DFT results

Within harmonic transition-state theory on RPBE//rev-vdW-DF2, the decomposition of chemisorbed or physisorbed AlH(CH3)2F to surface-bound Al(CH3)2F and H on Al/Ir-terminated IrAl(110) is found to have a log10 k_b (s⁻¹ per site, unit coverages) at 300 °C of 10.9. Within harmonic transition-state theory on RPBE//rev-vdW-DF2, the decomposition of chemisorbed or physisorbed AlClI to surface-bound AlCl and I on Al/Co-terminated CoAl(110) is found to have a log10 k_b (s⁻¹ per site, unit coverages) at 300 °C of 9.4. the reaction CH3CH2CH2CH3* → CH3CH2CH2CH2* + H* on Al-terminated θ-CuAl2(001) was studied in harmonic transition-state theory on RPBE//rev-vdW-DF2, where its log10 k_b (s⁻¹ per site, unit coverages) at 300 °C equals 2.7 and its log10 γ at 300 °C, γ = reaction probability per gas-surface collision equals -18.2. scission of surface-bound Ti(CH3)(NH3)Cl3 into surface-bound Ti(CH3)Cl3 and NH3 on the N/Ti termination of TiN(100) was studied in harmonic transition-state theory on rev-vdW-DF2 (remark: this method missed its lab check on barriers; a lower minimum than the products' lies just after the saddle; only an estimate, as no saddle converged), where its log10 k_b (s⁻¹ per site, unit coverages) at 300 °C equals 8.1. Within harmonic transition-state theory on rev-vdW-DF2, the dissociation of SiH2Cl* into SiHCl* and H* on Si-terminated hexagonal MoSi2(10-11) (remark: this method missed its lab check on barriers; no saddle, as the path falls straight to the products) is found to have a log10 k_b (s⁻¹ per site, unit coverages) at 300 °C of 7.5. Within harmonic transition-state theory on r²SCAN+rVV10//rev-vdW-DF2, Al(CH3)3* + RhCl3* -> Al(CH3)3Cl* + RhCl2* on Al/Rh-terminated RhAl (110) (remark: the same calculation in rev-vdW-DF2 missed its lab check on barriers; a pose with a barely broken bond is lower; close to its periodic image, so may depend on the cell's size; further bonds break past the saddle) is found to have a log10 k_b (s⁻¹ per site, unit coverages) at 300 °C of 7.1. Within harmonic transition-state theory on rev-vdW-DF2, Mo(NO)* → Mo* + NO* on the Mo(110) surface (remark: this method missed its lab check on barriers) is found to have a log10 k_b (s⁻¹ per site, unit coverages) at 300 °C of 7.8. the reaction TiI4* + SiI3* → TiI3* + SiI4* on Si-terminated C49-TiSi2(021) (axes a < c < b) was studied in harmonic transition-state theory on r²SCAN+rVV10//rev-vdW-DF2 (remark: the same calculation in rev-vdW-DF2 missed its lab check on barriers; close to its periodic image, so may depend on the cell's size; further bonds break past the saddle), where its log10 k_b (s⁻¹ per site, unit coverages) at 300 °C equals 13.1.